Formula	Symmetry	System	Functional	Remark	Result
TaFeP	Pnma	(001) surface, 13.7 Å film	PET-MAD-S 1.6 (machine-learned potential)	-	surface energy 3.1 J m⁻²
CaMnO<sub>3</sub> (calcium manganese oxide)	#62	N dopant on an O site (5-fold site), 8.33% N	DFT-PBE	not the ground state	total spin moment per cell 11 Bohr magnetons; largest on-site spin moment 2.699 Bohr magnetons